Calculations on a B–S defect pair (BGe–SGe) in alpha-germanium (at the measured lattice, charge 0, spin 1/2, about Cs symmetry, nucleus: Ge with 4 Ge at 2.44 to 2.45 Å, 6.1 Å from the atom with the most spin) with HSE06 (remark: the isotropic part lacks core polarization) yield a ⁷³Ge A-tensor principal component with the smallest absolute value of -10.6 MHz, a ⁷³Ge hyperfine principal value A2 (ordered by magnitude) of -10.8 MHz and a ⁷³Ge principal hyperfine coupling constant (largest in magnitude) of -14.6 MHz.